Relaxed structures from a DFT study of H2 adsorbed on Si-terminated tetragonal WSi2(112) precovered with 9.6 H per nm²

They can include metastable forms and reference structures, such as a clean host or a free molecule. Learned potentials proposed many of the starting structures, and made any amorphous part.

A slab (H14Si60W24), relaxed in rev-vdW-DF2 with the first 48 atoms held:
98
Lattice="12.8777 0 0 -3.2607 9.6582 0 0 0 25" pbc="T T F"
Si 3.079 3.092 6
Si 9.518 3.092 6
Si -0.154 6.311 6
Si 6.285 6.311 6
Si 3.051 9.531 6
Si 9.49 9.531 6
Si 5.51 2.3 6.67
Si 11.949 2.3 6.67
Si 2.276 5.519 6.67
Si 8.715 5.519 6.67
Si -0.957 8.739 6.67
Si 5.482 8.739 6.67
W 1.479 1.485 7.322
W 7.918 1.485 7.322
W 4.685 4.705 7.322
W 11.124 4.705 7.322
W 1.451 7.924 7.322
W 7.89 7.924 7.322
Si 3.887 0.671 7.973
Si 10.326 0.671 7.973
Si 0.654 3.89 7.973
Si 7.093 3.89 7.973
Si 3.86 7.109 7.973
Si 10.299 7.109 7.973
Si 3.085 3.098 8.643
Si 9.524 3.098 8.643
Si -0.148 6.317 8.643
Si 6.29 6.317 8.643
Si 3.057 9.537 8.643
Si 9.496 9.537 8.643
W 5.493 2.283 9.294
W 11.932 2.283 9.294
W 2.26 5.503 9.294
W 8.699 5.503 9.294
W -0.973 8.722 9.294
W 5.465 8.722 9.294
Si 1.462 1.468 9.946
Si 7.901 1.468 9.946
Si 4.668 4.688 9.946
Si 11.107 4.688 9.946
Si 1.435 7.907 9.946
Si 7.874 7.907 9.946
Si 3.893 0.676 10.616
Si 10.332 0.676 10.616
Si 0.66 3.896 10.616
Si 7.099 3.896 10.616
Si 3.866 7.115 10.616
Si 10.304 7.115 10.616
W 3.077 3.087 11.294
W 9.516 3.087 11.295
W -0.156 6.306 11.295
W 6.283 6.306 11.295
W 3.05 9.526 11.295
W 9.488 9.526 11.296
Si 5.499 2.295 11.891
Si 11.938 2.295 11.892
Si 2.266 5.514 11.892
Si 8.705 5.514 11.892
Si -0.967 8.734 11.892
Si 5.471 8.734 11.892
Si 1.478 1.458 12.778
Si 7.916 1.458 12.777
Si 4.683 4.678 12.775
Si 11.122 4.677 12.777
Si 1.45 7.896 12.777
Si 7.889 7.896 12.778
W 3.902 0.686 13.229
W 10.34 0.686 13.229
W 0.668 3.905 13.229
W 7.107 3.905 13.229
W 3.874 7.125 13.23
W 10.313 7.125 13.23
Si 3.099 3.037 13.88
Si 9.538 3.038 13.882
Si -0.134 6.257 13.883
Si 6.305 6.257 13.883
Si 3.072 9.477 13.883
Si 9.511 9.478 13.884
Si -0.675 2.116 14.507
Si 5.764 2.115 14.507
Si 2.535 5.33 14.508
Si 8.972 5.334 14.507
Si -0.699 8.552 14.506
Si 5.739 8.553 14.507
H 3.798 0.42 14.957
H 10.23 0.421 14.957
H 0.565 3.635 14.957
H 6.999 3.638 14.958
H 3.764 6.859 14.958
H 10.206 6.859 14.958
H 5.626 2.126 16
H 12.06 2.131 16
H 2.401 5.338 16.001
H 8.838 5.343 16
H -0.832 8.563 16
H 5.605 8.562 16
H 2.458 1.812 16.828
H 1.958 2.258 17.171

A slab (H14Si60W24), relaxed in rev-vdW-DF2 with the first 48 atoms held:
98
Lattice="12.8777 0 0 -3.2607 9.6582 0 0 0 25" pbc="T T F"
Si 3.079 3.092 6
Si 9.518 3.092 6
Si -0.154 6.311 6
Si 6.285 6.311 6
Si 3.051 9.531 6
Si 9.49 9.531 6
Si 5.51 2.3 6.67
Si 11.949 2.3 6.67
Si 2.276 5.519 6.67
Si 8.715 5.519 6.67
Si -0.957 8.739 6.67
Si 5.482 8.739 6.67
W 1.479 1.485 7.322
W 7.918 1.485 7.322
W 4.685 4.705 7.322
W 11.124 4.705 7.322
W 1.451 7.924 7.322
W 7.89 7.924 7.322
Si 3.887 0.671 7.973
Si 10.326 0.671 7.973
Si 0.654 3.89 7.973
Si 7.093 3.89 7.973
Si 3.86 7.109 7.973
Si 10.299 7.109 7.973
Si 3.085 3.098 8.643
Si 9.524 3.098 8.643
Si -0.148 6.317 8.643
Si 6.29 6.317 8.643
Si 3.057 9.537 8.643
Si 9.496 9.537 8.643
W 5.493 2.283 9.294
W 11.932 2.283 9.294
W 2.26 5.503 9.294
W 8.699 5.503 9.294
W -0.973 8.722 9.294
W 5.465 8.722 9.294
Si 1.462 1.468 9.946
Si 7.901 1.468 9.946
Si 4.668 4.688 9.946
Si 11.107 4.688 9.946
Si 1.435 7.907 9.946
Si 7.874 7.907 9.946
Si 3.893 0.676 10.616
Si 10.332 0.676 10.616
Si 0.66 3.896 10.616
Si 7.099 3.896 10.616
Si 3.866 7.115 10.616
Si 10.304 7.115 10.616
W 3.077 3.087 11.295
W 9.516 3.087 11.295
W -0.156 6.306 11.295
W 6.283 6.306 11.296
W 3.049 9.526 11.295
W 9.489 9.526 11.294
Si 5.499 2.295 11.892
Si 11.938 2.295 11.892
Si 2.266 5.514 11.892
Si 8.705 5.514 11.892
Si -0.967 8.733 11.891
Si 5.472 8.734 11.892
Si 1.478 1.458 12.775
Si 7.916 1.458 12.777
Si 4.683 4.677 12.778
Si 11.122 4.677 12.777
Si 1.45 7.896 12.776
Si 7.889 7.896 12.778
W 3.901 0.686 13.229
W 10.34 0.686 13.229
W 0.668 3.905 13.23
W 7.107 3.906 13.23
W 3.873 7.125 13.229
W 10.313 7.125 13.229
Si 3.099 3.038 13.883
Si 9.538 3.038 13.883
Si -0.134 6.258 13.883
Si 6.305 6.259 13.884
Si 3.071 9.477 13.882
Si 9.511 9.476 13.88
Si -0.671 2.111 14.508
Si 5.766 2.114 14.507
Si 2.534 5.333 14.507
Si 8.973 5.332 14.506
Si -0.702 8.554 14.507
Si 5.736 8.556 14.507
H 3.794 0.418 14.958
H 10.237 0.415 14.957
H 0.558 3.639 14.958
H 7 3.639 14.958
H 3.764 6.86 14.957
H 10.209 6.859 14.957
H 5.632 2.124 16
H 12.073 2.119 16.001
H 2.399 5.343 16
H 8.839 5.344 16
H -0.84 8.565 16
H 5.593 8.57 16
H 8.854 8.294 16.839
H 8.34 8.726 17.179

A slab (H14Si60W24), relaxed in rev-vdW-DF2 with the first 48 atoms held:
98
Lattice="12.8777 0 0 -3.2607 9.6582 0 0 0 25" pbc="T T F"
Si 3.079 3.092 6
Si 9.518 3.092 6
Si -0.154 6.311 6
Si 6.285 6.311 6
Si 3.051 9.531 6
Si 9.49 9.531 6
Si 5.51 2.3 6.67
Si 11.949 2.3 6.67
Si 2.276 5.519 6.67
Si 8.715 5.519 6.67
Si -0.957 8.739 6.67
Si 5.482 8.739 6.67
W 1.479 1.485 7.322
W 7.918 1.485 7.322
W 4.685 4.705 7.322
W 11.124 4.705 7.322
W 1.451 7.924 7.322
W 7.89 7.924 7.322
Si 3.887 0.671 7.973
Si 10.326 0.671 7.973
Si 0.654 3.89 7.973
Si 7.093 3.89 7.973
Si 3.86 7.109 7.973
Si 10.299 7.109 7.973
Si 3.085 3.098 8.643
Si 9.524 3.098 8.643
Si -0.148 6.317 8.643
Si 6.29 6.317 8.643
Si 3.057 9.537 8.643
Si 9.496 9.537 8.643
W 5.493 2.283 9.294
W 11.932 2.283 9.294
W 2.26 5.503 9.294
W 8.699 5.503 9.294
W -0.973 8.722 9.294
W 5.465 8.722 9.294
Si 1.462 1.468 9.946
Si 7.901 1.468 9.946
Si 4.668 4.688 9.946
Si 11.107 4.688 9.946
Si 1.435 7.907 9.946
Si 7.874 7.907 9.946
Si 3.893 0.676 10.616
Si 10.332 0.676 10.616
Si 0.66 3.896 10.616
Si 7.099 3.896 10.616
Si 3.866 7.115 10.616
Si 10.304 7.115 10.616
W 3.077 3.087 11.295
W 9.516 3.087 11.295
W -0.156 6.306 11.295
W 6.283 6.306 11.296
W 3.049 9.526 11.295
W 9.489 9.526 11.294
Si 5.499 2.295 11.892
Si 11.938 2.295 11.892
Si 2.266 5.514 11.892
Si 8.705 5.514 11.892
Si -0.967 8.733 11.891
Si 5.472 8.734 11.892
Si 1.478 1.458 12.775
Si 7.916 1.458 12.777
Si 4.683 4.677 12.778
Si 11.122 4.677 12.777
Si 1.45 7.896 12.777
Si 7.889 7.896 12.778
W 3.901 0.686 13.229
W 10.34 0.686 13.229
W 0.668 3.905 13.23
W 7.107 3.906 13.23
W 3.874 7.125 13.229
W 10.313 7.125 13.228
Si 3.099 3.038 13.883
Si 9.538 3.038 13.883
Si -0.134 6.258 13.883
Si 6.305 6.259 13.884
Si 3.071 9.477 13.882
Si 9.511 9.476 13.88
Si -0.671 2.112 14.508
Si 5.766 2.114 14.507
Si 2.534 5.333 14.507
Si 8.973 5.334 14.507
Si -0.703 8.554 14.506
Si 5.736 8.555 14.506
H 3.794 0.418 14.958
H 10.237 0.418 14.957
H 0.558 3.639 14.958
H 7 3.639 14.958
H 3.764 6.86 14.958
H 10.205 6.86 14.957
H 5.632 2.124 16
H 12.073 2.119 16.001
H 2.399 5.343 16
H 8.84 5.344 16
H -0.841 8.565 16
H 5.595 8.569 15.999
H 8.942 8.395 16.921
H 8.265 8.658 17.118

A slab (H14Si60W24), relaxed in rev-vdW-DF2 with the first 48 atoms held:
98
Lattice="12.8777 0 0 -3.2607 9.6582 0 0 0 25" pbc="T T F"
Si 3.079 3.092 6
Si 9.518 3.092 6
Si -0.154 6.311 6
Si 6.285 6.311 6
Si 3.051 9.531 6
Si 9.49 9.531 6
Si 5.51 2.3 6.67
Si 11.949 2.3 6.67
Si 2.276 5.519 6.67
Si 8.715 5.519 6.67
Si -0.957 8.739 6.67
Si 5.482 8.739 6.67
W 1.479 1.485 7.322
W 7.918 1.485 7.322
W 4.685 4.705 7.322
W 11.124 4.705 7.322
W 1.451 7.924 7.322
W 7.89 7.924 7.322
Si 3.887 0.671 7.973
Si 10.326 0.671 7.973
Si 0.654 3.89 7.973
Si 7.093 3.89 7.973
Si 3.86 7.109 7.973
Si 10.299 7.109 7.973
Si 3.085 3.098 8.643
Si 9.524 3.098 8.643
Si -0.148 6.317 8.643
Si 6.29 6.317 8.643
Si 3.057 9.537 8.643
Si 9.496 9.537 8.643
W 5.493 2.283 9.294
W 11.932 2.283 9.294
W 2.26 5.503 9.294
W 8.699 5.503 9.294
W -0.973 8.722 9.294
W 5.465 8.722 9.294
Si 1.462 1.468 9.946
Si 7.901 1.468 9.946
Si 4.668 4.688 9.946
Si 11.107 4.688 9.946
Si 1.435 7.907 9.946
Si 7.874 7.907 9.946
Si 3.893 0.676 10.616
Si 10.332 0.676 10.616
Si 0.66 3.896 10.616
Si 7.099 3.896 10.616
Si 3.866 7.115 10.616
Si 10.304 7.115 10.616
W 3.077 3.087 11.295
W 9.516 3.087 11.296
W -0.156 6.306 11.294
W 6.283 6.306 11.295
W 3.05 9.526 11.295
W 9.488 9.526 11.295
Si 5.499 2.295 11.892
Si 11.938 2.295 11.892
Si 2.266 5.514 11.891
Si 8.705 5.514 11.892
Si -0.967 8.734 11.892
Si 5.472 8.734 11.892
Si 1.477 1.457 12.777
Si 7.916 1.458 12.778
Si 4.683 4.677 12.776
Si 11.122 4.677 12.778
Si 1.45 7.897 12.775
Si 7.889 7.896 12.777
W 3.901 0.686 13.23
W 10.34 0.686 13.23
W 0.668 3.905 13.229
W 7.107 3.906 13.229
W 3.874 7.125 13.229
W 10.313 7.125 13.229
Si 3.1 3.039 13.883
Si 9.538 3.039 13.884
Si -0.134 6.257 13.88
Si 6.305 6.258 13.882
Si 3.071 9.477 13.883
Si 9.511 9.476 13.883
Si -0.672 2.113 14.506
Si 5.767 2.114 14.507
Si 2.531 5.334 14.507
Si 8.97 5.336 14.507
Si -0.698 8.55 14.508
Si 5.739 8.553 14.507
H 3.791 0.42 14.958
H 10.233 0.42 14.958
H 0.566 3.638 14.957
H 6.997 3.641 14.957
H 3.766 6.857 14.958
H 10.21 6.854 14.957
H 5.633 2.123 16
H 12.072 2.125 16
H 2.393 5.345 16
H 8.828 5.35 16
H -0.832 8.557 16.001
H 5.605 8.562 16
H -0.76 5.066 16.843
H -1.276 5.504 17.173
